DFT results

The band of the C-C stretch of CH3 bonded to C (mixed with the N-C stretch of CH3 bonded to N; one mode per cell) at the reacting site after the step O-H* + Hf(NEtMe)4 → O-Hf(NEtMe)3* + HNEtMe on OH-terminated amorphous SiO₂ (4.1 OH nm⁻²) (in-plane cell area of 1.5 nm²) was studied in rev-vdW-DF2 (remark: not checked against measurements; one small patch, and a learned potential made the glass; the product may have lower forms), where its IR intensity per cell with the field normal to the surface equals 42 km/mol.

monolayer InSe on a polar monolayer of α-In2Se3 (1×1 on 1×1 cells, the polar layer strained to fit, the polar layer's dipole away from InSe, which lies on its sixfold side) was studied in rev-vdW-DF2 (remark: not checked against measurements), where its energy of the InSe valence-band top with respect to the polar layer's valence-band top equals 0.366 eV and its vacuum-aligned VBM of InSe (vacuum taken below the polar layer) equals -4.942 eV.

Within DFT (r2SCAN), a Zn atom (bonded to 4 O; 3.32 Å from the defect) at interstitial H (charge -1; as H on metal; nearest metals Zn at 1.6 Å, Ga at 1.8 Å, In at 3.0 Å, In at 3.2 Å and Zn at 3.3 Å) in amorphous indium gallium zinc oxide with an atomic ratio of In:Ga:Zn = 2:1:1 (remark: such values missed their lab check; a learned potential made the glass; usually not the lowest form at this charge) is found to have a ⁶⁷Zn quadrupole coupling constant (C_Q) of -18.1 MHz and an asymmetry parameter of the nuclear quadrupole interaction of 0.39.

Within PBEsol on HSE06 geometries, the V_Ge-V_Ge complex in diamond-cubic Ge (at the measured lattice, charge -3, spin 1/2, about C1 symmetry, nucleus: Ge with 3 Ge at 2.48 to 2.52 Å, 3.29 Å from the atom with the most spin) (remark: probably depends on the cell's size; sensitive to the k-mesh; the isotropic part lacks core polarization) is found to have an a_iso(⁷³Ge) of -36.9 MHz and a ⁷³Ge axial hyperfine parameter b (defined by A∥ = a + 2b) of -1.92 MHz.

Within DFT (PBEsol), La-doped tetragonal (P42/nmc) Hf₀.₅Zr₀.₅O₂ with La on 6.25% of cation sites and compensating vacancies on 1.56% of O sites (in-plane cell vectors of the polar phase's (111) plane scaled by -3% biaxial strain, own orientation of lowest energy, one special quasi-random Hf₁₅Zr₁₅La₂O₆₃ cell) (remark: not checked against measurements; the tetragonal cell is distorted, and is tetragonal only on average) is found to have a calculated bandgap (counting any defect levels) of 3.72 eV.

Within PBE0-D3(BJ)//ωB97X-D3(BJ), the reaction Au(PF₃)(g) + e⁻ → Au⁺(g) + PF₃⁻(g) + e⁻ (remark: not checked against measurements) is found to have a thermochemical reaction threshold ΔE(0 K) of 10.30 eV.

Within r²SCAN on r²SCAN+rVV10 geometries, a surface N atom (bonded to Si, and to Ta of the adsorbate; accepting an H bond from N; level with the adsorbate-free surface's top heavy atom) beside the adsorbed product of the step N-TaCl4* + NH3 → N-TaCl3(NH2)* + HCl (earlier: TaCl5 binds at N-H and loses Cl as HCl) on (0001) surface of β-Si₃N₄ with NH₂ and NH coverages of 6.0 and 6.0 nm⁻² (θ = 0.67 nm⁻²) (remark: the product may have lower forms) is found to have a ground-state q_Bader(N) of -1.68 e and a Bader charge on N in the core-hole state, including the charge of the hole of -1.36 e.

the gas-phase reaction MoH2Cp2 + HOSiH2OSiH2OH → MoH(OSiH2OSiH2OH)Cp2 + H2 (path: proton relay through the neighboring OH; second reactant: a molecular model of a pair of neighbouring silanols; surface modeled: silica) was studied in ωB97M-V//ωB97X-D3(BJ), where its κ_Eck at 100 °C for the highest-lying TS equals 1.3, its κ_Eck at 200 °C for the highest-lying TS equals 1.2, its κ_Eck at 300 °C for the highest-lying TS equals 1.1 and its κ_Eck at 400 °C for the highest-lying TS equals 1.1.

HBr* → Br* + H* on Br-precovered Mo(110) (3.6 Br atoms/nm²) (in-plane cell area 1.12 nm²) was studied in harmonic transition-state theory on r²SCAN+rVV10//rev-vdW-DF2 (remark: the same calculation in rev-vdW-DF2 missed its lab check on clean surfaces' barriers; the saddle is mainly another motion than the bond's breaking), where its lg(k_fwd/s⁻¹) at 200 °C equals 12.7, its lg(k_fwd/s⁻¹) at 300 °C equals 12.8, its lg(k_fwd/s⁻¹) at 400 °C equals 12.8 and its log10 of the backward rate constant in site⁻¹ s⁻¹ at 300 °C and unit coverages equals -8.7.

Within PBEsol + Boltzmann transport with a constant relaxation time, LuNiGa in Pnma (r2SCAN structure, axes b < a < c) (remark: the same calculation in r2SCAN missed its lab check on Hall coefficients for a constant mean free path; so anisotropic that a polycrystal's value can lie far from the mean) is found to have a 295 K ordinary Hall coeff. (low field, B along a, − for electrons, + for holes) of -0.732 ×10⁻¹⁰ m³/C, an ordinary RH (B ∥ b, B → 0, 295 K) of -3.14 ×10⁻¹⁰ m³/C, a normal Hall coefficient at 295 K in a weak magnetic field parallel to c (negative for n-type conduction) of -0.421 ×10⁻¹⁰ m³/C and a direction-averaged ordinary low-field Hall coefficient RH at 295 K (negative for electrons) of -1.43 ×10⁻¹⁰ m³/C.

A C atom (bonded to 3 H and C) of intact adsorbed EtOH on clean m-HfO₂(1̄11) (θ = 0.76 nm⁻²) was studied in PBEsol ΔSCF on r²SCAN+rVV10 geometries (remark: its lab check passed, but had no case like this), where its C 1s core ionization energy (relative to the vacuum level of the surface with no adsorbate, calibrated using one experimental peak) equals 290.42 eV.

Within rev-vdW-DF2 on r²SCAN+rVV10 geometries, the reaction Si-O + NH3 → Si-NH2 + H-O of one molecule with one Si-O bond in H-free amorphous silicon oxycarbide with 9 at.% C (Si₄₂C₁₀O₆₄ model) (for one representative 1.66 Å Si–O bond, attacked Si coordinated by 3 O and 1 C, leaving O by 2 Si, Si–O–Si angle 129°) (remark: not checked against measurements; the glass is a bond-switching model; other bonds change too) is found to have a ΔE(free molecule + empty glass → pre-reaction complex) of -0.65 eV.

a two-atom system of uncharged Li and Se in free space (lowest potential curve found, separated-atom asymptote set to zero) was studied in scalar-relativistic ωB97M-V (remark: not checked against measurements), where its interaction potential at an internuclear distance of 0.8 Å equals 52.70 eV, its interaction potential at an internuclear distance of 0.9 Å equals 34.39 eV, its interaction potential at an internuclear distance of 1 Å equals 23.17 eV, its interaction potential at an internuclear distance of 1.1 Å equals 15.60 eV, its interaction potential at an internuclear distance of 1.2 Å equals 10.19 eV and its interaction potential at an internuclear distance of 1.3 Å equals 6.265 eV.

Within HISS, an interstitial O₂ molecule in a-InGaZnO of composition In:Ga:Zn = 1:2:1 (EF = E_CBM, with respect to O₂(g), site bordering a void, geometry at charge 0: spin-triplet O₂, both O atoms without metal bonds) (remark: a learned potential made the glass; not checked against measurements, and a related check on crystals missed; without dispersion; one site in one model; includes a lasting rearrangement of the glass) is found to have an energy required to form the defect in charge state -2 of -1.79 eV.

Be on Al's site at the intrinsic stacking fault on (111) in cubic AlP in F4̄3m, cubic (-1 charge state, referenced to the corresponding bulk site on the energetically favored side of the polar fault) was studied in PBEsol on rescaled r²SCAN geometries (VASP) (remark: not checked against measurements; uncertain by about 0.005 eV from the potential step across the fault), where its relative energy of the site with local hexagonal stacking 0.4 Å from the fault midplane on the cation-face side equals 0.049 eV, its segregation energy E_seg (negative if favourable) in locally hexagonal stacking, 2.8 Å from the fault centre on the anion-face side equals 0.022 eV and its relative energy of the site in a cubic-stacked layer 5.9 Å from the fault centre towards the anion-terminated face equals -0.001 eV.

Within scalar-relativistic r²SCAN, an isolated pair of neutral Cl and Ge atoms (lowest electronic state found, spin-unrestricted) is found to have a 2M_S at R = 0.5 Å of 3, a 2M_S at R = 0.6 Å of 1, a 2M_S at R = 0.7 Å of 1, a 2M_S at R = 0.8 Å of 1, a 2M_S at R = 0.9 Å of 1 and a 2M_S at R = 1 Å of 1.